Simulation summary

formula; space group; case; theory; result
cubic BC4CuN4; P-43m, cubic; Ga substituting for B (Ga_B), site fraction 1/4; r²SCAN; "lattice constant a 5.486 Å; mean distance from the doped site to its 4 nearest neighbours 1.943 Å; change in volume per atom 5.642 %"
monoclinic AsNbPTa; Cc, monoclinic; Ge substituting for As (Ge_As) (site 1 of 2), site fraction 1/8; r²SCAN; "lattice constant a 9.618 Å; lattice constant b 9.616 Å; lattice constant c 6.238 Å; mean distance from the doped site to its 6 nearest neighbours 2.633 Å; change in volume per atom -0.019 %"
tetragonal AlMo; P4/nmm, tetragonal; -; r²SCAN; "lattice constant a 3.214 Å; lattice constant c 5.896 Å; density 6.705 g/cm³; mean distance to the nearest neighbour 2.687 Å; shortest distance between two atoms 2.653 Å"
BaPt2In; P63/mmc; -; r²SCAN; "lattice constant a 4.655 Å; lattice constant c 11.10 Å"
Sr2ScSbO6; C2/m; -; r²SCAN; "lattice constant a 9.837 Å; lattice constant b 5.686 Å; lattice constant c 5.719 Å"
Pd2Te3; R-3c; S substituting for Te, 1 in 18; GGA-PBEsol; "lattice constant a 7.067 Å; lattice constant c 16.15 Å; mean distance from the doped site to its 4 nearest neighbours 2.499 Å; change in volume per atom -1.442 %"
tetragonal Pd5Ti4Zn; P4/mmm, tetragonal; Au substituting for Pd (Au_Pd) (site 3 of 3), site fraction 1/20; r²SCAN; "lattice constant a 2.826 Å; lattice constant c 18.90 Å; mean distance from the doped site to its 12 nearest neighbours 2.777 Å; change in volume per atom 0.441 %"
tetragonal BiMg2Pd; P4/mmm, tetragonal; -; r²SCAN; "lattice constant a 3.324 Å; lattice constant c 7.592 Å"